Simulation summary

## intergranular diffusion of B along the Σ13 (510)[001] symmetric tilt grain boundary of bcc W
RPBE results
remark: the same calculation in r2SCAN missed its lab check
segregation energy relative to the most stable site in bulk W (negative = favourable): -4.37 eV

## O diffusion along the coincidence interface of W(001) with TiN(001), matched at 8:9 surface cells, rotated by 45°, TiN strained by -0.2% and -0.2%
r2SCAN meta-GGA results
remark: this method missed its lab check; an idealized interface
segregation energy relative to the most stable site in bulk W (negative = favourable): -3.96 eV